Crystal	Case	Functional	Remark	Bulk-to-segregation-site energy difference for the solute, substitutional in bulk Al3Sc as reference (negative = exothermic segregation) [eV]
Ti substituting for Sc at the coincidence interface of Al3Sc(111) with Ti(0001)	Sc-site substitution 1.3 Å from the interfacial plane, one impurity atom per 0.87 nm², supercell of 1:4 surface unit cells, 0° in-plane rotation, -1.6% and -1.6% strain applied to Ti	r2SCAN	not checked against measurements; an idealized interface, with no sites tried inside the Ti	-0.34